r2SCAN with HSE06 band edges predicts that interstitial H in MgSnO3 (space group R3c) (in the growth that favours it most) has a formation energy in the +1 charge state with the Fermi level at the valence band maximum of -2.07 eV and a formation energy in the 0 charge state with the Fermi level at the valence band maximum of 2.03 eV.
r2SCAN with HSE06 band edges predicts that interstitial H in InVO4 (space group Cmcm) (in the growth that favours it most) has a formation energy in the +1 charge state with the Fermi level at the valence band maximum of -2.33 eV, a formation energy in the 0 charge state with the Fermi level at the valence band maximum of 0.99 eV and a formation energy in the -1 charge state with the Fermi level at the valence band maximum of 6.51 eV.
r2SCAN+rVV10 with HSE06 band edges predicts that N incorporated on the O sublattice (N_O) in alpha-Bi2O5Se (space group #39) (defect on 8d at 0.42, 0.15, 0.17, under the growth conditions where it forms most easily) has a formation energy in the +1 charge state with the Fermi level at the valence band maximum of 3.23 eV, a formation energy in the 0 charge state with the Fermi level at the valence band maximum of 4.01 eV and a formation energy in the -1 charge state with the Fermi level at the valence band maximum of 5.08 eV.
r2SCAN with HSE06 band edges gives antisite O on the F sublattice (O_F) in MoRb2O2F4 (space group #40) (4b position, fractional coordinates 0.25, 0.02, 0.46, optimal growth conditions for forming the defect) (remark: further charges may be stable) a formation energy in the 0 charge state with the Fermi level at the valence band maximum of 1.68 eV and a formation energy in the -1 charge state with the Fermi level at the valence band maximum of 3.94 eV.
r2SCAN+rVV10 with HSE06 band edges gives La incorporated on the Ba sublattice (La_Ba) in AgYBaSe3 (space group #63) (Δμ at the growth limit of lowest defect ΔHf) a formation energy in the +1 charge state with the Fermi level at the valence band maximum of -0.35 eV and a formation energy in the 0 charge state with the Fermi level at the valence band maximum of 1.68 eV.
r2SCAN+rVV10 with HSE06 band edges gives a native Te interstitial (Te_i) in tetradymite (Bi2Te2S) (Δμ at the growth limit of lowest defect ΔHf) (remark: further charges may be stable) a formation energy in the -2 charge state with the Fermi level at the valence band maximum of 4.01 eV.
r2SCAN with HSE06 band edges predicts that Al incorporated on the Si sublattice (Al_Si) in BaSi4O9 (space group #150) (Wyckoff position 1a at (0, 0, 0), chemical potentials most favourable to the defect) has a formation energy in the +2 charge state with the Fermi level at the valence band maximum of 1.98 eV, a formation energy in the +1 charge state with the Fermi level at the valence band maximum of 1.06 eV, a formation energy in the 0 charge state with the Fermi level at the valence band maximum of 1.12 eV and a formation energy in the -1 charge state with the Fermi level at the valence band maximum of 2.72 eV.
r2SCAN with HSE06 band edges predicts that interstitial Li in rutile MgF2 (space group P42/mnm) (in the growth that favours it most) (remark: further charges may be stable) has a formation energy in the +1 charge state with the Fermi level at the valence band maximum of -6.10 eV.
r2SCAN with HSE06 band edges predicts that Ti vacancy in TiGeO4 (space group P21/c) (in the growth that favours it most) has a formation energy in the +1 charge state with the Fermi level at the valence band maximum of 5.88 eV, a formation energy in the -3 charge state with the Fermi level at the valence band maximum of 10.03 eV and a formation energy in the -4 charge state with the Fermi level at the valence band maximum of 11.14 eV.
r2SCAN with HSE06 band edges predicts that La on Sr's site in SrMg2N2 (space group P-3m1) (in the growth that favours it most) (remark: further charges may be stable) has a formation energy in the +1 charge state with the Fermi level at the valence band maximum of -1.37 eV, a formation energy in the -1 charge state with the Fermi level at the valence band maximum of 4.68 eV and a formation energy in the -2 charge state with the Fermi level at the valence band maximum of 8.12 eV.
r2SCAN with HSE06 band edges predicts that Al incorporated on the Ge sublattice (Al_Ge) in SrLi2GeS4 (space group #121) (Δμ at the growth limit of lowest defect ΔHf) has a formation energy in the +1 charge state with the Fermi level at the valence band maximum of 0.62 eV, a formation energy in the 0 charge state with the Fermi level at the valence band maximum of 1.04 eV and a formation energy in the -1 charge state with the Fermi level at the valence band maximum of 1.72 eV.
r2SCAN+rVV10 with HSE06 band edges predicts that antisite F on the S sublattice (F_S) in BiSrS2F (space group #129) (2c site (0.25, 0.25, 0.81), most favorable growth conditions for this defect) (remark: further charges may be stable; By its imaginary polar vibration the perfect crystal would distort at 0 K, and these numbers are for the undistorted form) has a formation energy in the +1 charge state with the Fermi level at the valence band maximum of -0.34 eV and a formation energy in the 0 charge state with the Fermi level at the valence band maximum of 0.88 eV.
r2SCAN with HSE06 band edges gives a native O interstitial (O_i) in P2Te2O9 (space group #9) (Δμ at the growth limit of lowest defect ΔHf) a formation energy in the +2 charge state with the Fermi level at the valence band maximum of 1.59 eV, a formation energy in the +1 charge state with the Fermi level at the valence band maximum of 1.41 eV, a formation energy in the 0 charge state with the Fermi level at the valence band maximum of 2.25 eV and a formation energy in the -2 charge state with the Fermi level at the valence band maximum of 7.70 eV.
r2SCAN with HSE06 band edges gives Al incorporated on the Si sublattice (Al_Si) in Cu2SiS3 (space group #36) (Δμ at the growth limit of lowest defect ΔHf) a formation energy in the 0 charge state with the Fermi level at the valence band maximum of 1.09 eV and a formation energy in the -1 charge state with the Fermi level at the valence band maximum of 1.21 eV.
r2SCAN+rVV10 with HSE06 band edges gives Bi on In's site in BiIn3S4 (space group Cc) (site 4a at 0.03 0.39 0.78, in the growth that favours it most) (remark: further charges may be stable; From another starting structure this defect rearranged the whole cell, so a lower form exists, its energies are upper limits, and its levels may be wrong) a formation energy in the +2 charge state with the Fermi level at the valence band maximum of -0.92 eV, a formation energy in the +1 charge state with the Fermi level at the valence band maximum of -0.08 eV and a formation energy in the 0 charge state with the Fermi level at the valence band maximum of 0.65 eV.
r2SCAN with HSE06 band edges predicts that interstitial H (H_i) in AlN (space group #136) (Δμ at the growth limit of lowest defect ΔHf) has a formation energy in the +1 charge state with the Fermi level at the valence band maximum of -0.45 eV, a formation energy in the 0 charge state with the Fermi level at the valence band maximum of 3.55 eV and a formation energy in the -1 charge state with the Fermi level at the valence band maximum of 6.36 eV.